First-principles data

We ran r²SCAN+rVV10 on the reaction PHC(CH3)3* → PC(CH3)3* + H* (decomposition of an adsorbed fragment; the group's H moves to a surface Si atom that is three or more bonds from its site, and its P atom bonds to a surface Si atom that is two bonds from its site) at the two atoms of one dimer (Si-PHC(CH3)3 and Si-H) on otherwise clean Si(001)-2×1 (2.36 nm² cell) and found that its ZPE correction to the barrier is -0.09 eV and its ZPE correction to the reaction energy is -0.01 eV.